Computed values

Co7Ge [Pmm2], neutral Ge vacancy, 32-atom cell, Ge-rich / DFT (PBEsol) / energy of formation 2.55 eV
Nb3MoCN2 [Immm, #71], (100) surface plane, 10.9 Å thin film / hybrid DFT (HSE06) (remark: doubtful: it includes the strain energy of another functional's geometry) / specific surface energy 1.76 J/m^2
Zr6C5O [C2/m, #12] / DFT (r2SCAN) / DOS within ~0.4 eV of E_F 0.218 states/eV per atom
CaInAlF6 [P312], neutral H interstitial, 27-atom cell / DD-PBE0 / calculated gap between the highest occupied and lowest unoccupied levels 4.362 eV / net spin magnetic moment per cell 1 μB / highest spin moment of any atom 0.204 μB
ZnMoO4 [C2/c, #15], two-dimensional structure, 1-layer / hybrid DFT (HSE06) / calculated lowest direct band-gap energy E_dir 4.655 eV; vs lab value: bulk ZnMoO4 (wolframite, P2/c): band gap = 3.22 eV
Sr2Pd4Sn3As [P-4m2, #115], Au_Pd (site 3 of 3), 1/16 substitution / vdW-DF-cx / DOS within ~0.4 eV of E_F 0.477 states/eV per atom
TaPtTe5 [Cmcm, #63], two-dimensional structure, 1-layer / r²SCAN+D3(BJ) / calculated VBM–CBM gap 0.00 eV
Sr4CaS5 [I4/mmm, #139], (100) surface plane, 4.2 Å thin film / optB88-vdW (remark: doubtful: it includes the strain energy of another functional's geometry) / specific surface energy 0.89 J/m^2
NiAs-type NiPo, (10-10) surface plane, 10.8 Å thin film / DFT (r2SCAN) / WF 4.37 eV
InAlP2 [Pm, #6], Pb_In (site 3 of 3), 1/6 substitution / hybrid DFT (HSE06) (remark: doubtful: it includes the strain energy of another functional's geometry) / substitution energy E_sub 1.86 eV
NiO2 [P6_3mc, #186], two-dimensional structure, 3-layer slab / PET-MAD-S 1.6+D3(BJ) (machine-learned potential) / cleavage energy 0.33 J/m^2
Mn2Ga5 [P4/mbm, #127], (100) surface plane, 4.3 Å thin film / DFT (r2SCAN) (remark: doubtful) / spin polarisation in the vicinity of the Fermi level -10.66 %
Hf4NbZn5 [P4/mmm, #123], (101) surface plane, 9.8 Å thin film / DFT (r2SCAN) / specific surface energy 2.07 J/m^2
Nb8Au [I4/mmm, #139], (100) surface plane, 19.3 Å thin film / hybrid DFT (HSE06) (remark: doubtful: it includes the strain energy of another functional's geometry) / specific surface energy 2.97 J/m^2
cadmoselite (CdSe), Ca_Cd, 1/18 substitution / DFT (r2SCAN) / length of lattice vector a 4.366 Å / lattice parameter c 7.109 Å / mean dopant–neighbour distance over the 4 closest atoms 2.809 Å / relative change in volume per atom 1.153 %
MgCdZn6O8 [P3m1, #156], Mg_Zn[0] (site 1 of 2), cell size N_atoms = 32 / r²SCAN0 / calculated widest gap in the density of states around E_F 3.592 eV / calculated gap between the highest occupied and lowest unoccupied levels 3.592 eV